## Nd4AsTe3 [Cmmm]
r2SCAN+rVV10 results
elongation of the Wulff polyhedron: 1.04
degree of flatness of the equilibrium particle shape: 1.017
Wulff area fraction of the main facet family: 68 %
surface energy weighted by Wulff facet area fractions: 0.66 J/m²
E_form (5 nm NP): -1.572 eV/atom
sphericity of the Wulff shape: 0.81

## niobium diarsenide [C2/m]
DFT-r2SCAN results
elongation of the Wulff polyhedron: 1.07
degree of flatness of the equilibrium particle shape: 1.24
Wulff area fraction of the main facet family: 21 %
surface energy weighted by Wulff facet area fractions: 1.28 J/m²
E_form (5 nm NP): -0.419 eV/atom
sphericity of the Wulff shape: 0.92

## Zr4Pt2N [Fd-3m]
DFT-r2SCAN results
elongation of the Wulff polyhedron: 1
degree of flatness of the equilibrium particle shape: 1
surface energy weighted by Wulff facet area fractions: 2.151 J/m²
E_form (5 nm NP): -1.029 eV/atom
sphericity of the Wulff shape: 0.99

## CuPt-ordered In2SbAs
r2SCAN+rVV10 results
elongation of the Wulff polyhedron: 1.05
degree of flatness of the equilibrium particle shape: 1
Wulff area fraction of the main facet family: 46 %
surface energy weighted by Wulff facet area fractions: 0.585 J/m²
E_form (5 nm NP): -0.105 eV/atom
sphericity of the Wulff shape: 0.93

## KZnSb [P63/mmc]
r2SCAN+rVV10 results
elongation of the Wulff polyhedron: 1
degree of flatness of the equilibrium particle shape: 1.22
Wulff area fraction of the main facet family: 40 %
surface energy weighted by Wulff facet area fractions: 0.55 J/m²
E_form (5 nm NP): -0.369 eV/atom
sphericity of the Wulff shape: 0.96

## CdGa2Se2S2 [C2]
r2SCAN+rVV10 results
elongation of the Wulff polyhedron: 1.04
degree of flatness of the equilibrium particle shape: 1.067

## Pb3As2Te2S4 [R-3m]
r2SCAN+rVV10 results
elongation of the Wulff polyhedron: 1
degree of flatness of the equilibrium particle shape: 2.14
Wulff area fraction of the main facet family: 53 %
E_form (5 nm NP): -0.299 eV/atom

## MgGa2SiN4 [I-42m]
DFT-r2SCAN results
elongation of the Wulff polyhedron: 1
degree of flatness of the equilibrium particle shape: 1.01
Wulff area fraction of the main facet family: 62 %
surface energy weighted by Wulff facet area fractions: 2.18 J/m²
E_form (5 nm NP): -0.785 eV/atom
sphericity of the Wulff shape: 0.91

## CaLa4N4 [I4/m]
r2SCAN+rVV10 results
elongation of the Wulff polyhedron: 1
degree of flatness of the equilibrium particle shape: 1.077
Wulff area fraction of the main facet family: 32 %
surface energy weighted by Wulff facet area fractions: 0.85 J/m²
E_form (5 nm NP): -1.243 eV/atom
sphericity of the Wulff shape: 0.93

## AgHg2 [I4/mcm]
r2SCAN+rVV10 results
elongation of the Wulff polyhedron: 1.09
degree of flatness of the equilibrium particle shape: 1
surface energy weighted by Wulff facet area fractions: 0.678 J/m²
E_form (5 nm NP): 0.143 eV/atom
sphericity of the Wulff shape: 0.97

## La3IrO7 [Cmcm]
DFT-r2SCAN results
elongation of the Wulff polyhedron: 1.05
degree of flatness of the equilibrium particle shape: 1.064
Wulff area fraction of the main facet family: 36 %
surface energy weighted by Wulff facet area fractions: 1.03 J/m²
E_form (5 nm NP): -2.738 eV/atom
sphericity of the Wulff shape: 0.92

## Ti4CoN2 [Cmcm]
DFT-r2SCAN results
elongation of the Wulff polyhedron: 1.1
degree of flatness of the equilibrium particle shape: 1.03
Wulff area fraction of the main facet family: 43.9 %
surface energy weighted by Wulff facet area fractions: 2.28 J/m²
E_form (5 nm NP): -1.073 eV/atom

## scheelite strontium tungstate [I41/a]
r2SCAN+U results
elongation of the Wulff polyhedron: 1
degree of flatness of the equilibrium particle shape: 1.175
Wulff area fraction of the main facet family: 38 %
surface energy weighted by Wulff facet area fractions: 0.64 J/m²
E_form (5 nm NP): -2.753 eV/atom
sphericity of the Wulff shape: 0.94

## PbS2 [I4/mcm]
r2SCAN+rVV10 results
elongation of the Wulff polyhedron: 1
degree of flatness of the equilibrium particle shape: 1.22
Wulff area fraction of the main facet family: 64 %
surface energy weighted by Wulff facet area fractions: 0.45 J/m²
E_form (5 nm NP): -0.336 eV/atom
sphericity of the Wulff shape: 0.93

## Heusler MgPd2Sb
r2SCAN+rVV10 results
elongation of the Wulff polyhedron: 1
degree of flatness of the equilibrium particle shape: 1
surface energy weighted by Wulff facet area fractions: 1.028 J/m²
E_form (5 nm NP): -0.453 eV/atom
sphericity of the Wulff shape: 0.93

## NiAs-type scandium monotelluride
r2SCAN+rVV10 results
elongation of the Wulff polyhedron: 1.15
degree of flatness of the equilibrium particle shape: 1
Wulff area fraction of the main facet family: 44 %
surface energy weighted by Wulff facet area fractions: 0.86 J/m²
E_form (5 nm NP): -1.188 eV/atom
sphericity of the Wulff shape: 0.94